## Hf$_{3}$Se$_{4}$Te$_{2}$ (C2/m), ε$_{biax}$ = -4.5% in the (100) plane, all other strains zero
LDA results
theoretical band gap: 0.00 eV

## ScRhFeCd (I$\bar{4}$m2)
HSE12s results
remark: doubtful: it relaxed to a cell whose proportions differ from the given one's by over 8%
magnetic moment: 0.67 μB per atom